Simulation summary

crystal, symmetry, functional, field gradient Vzz (Mg) [×10²¹ V/m²], field gradient's asymmetry (Mg), quadrupole coupling size (Mg) [MHz], highest NQR line (Mg) [MHz]
Mg-Pd compound Mg4Pd, "I4_1/a, no. 88", r²SCAN, 1.53, 0.16, 7.34, 2.19